First-principles data

When SnMnSb2O8(010) (Cmmm, #65) (3.4 Å film) is calculated with DFT (r2SCAN) (remark: not the ground state), the DOS within ~0.2 eV of EF is 0.073 states/eV per atom, the degree of spin polarisation around EF is -39.39 % and the maximum local spin moment is 3.285 μ_B.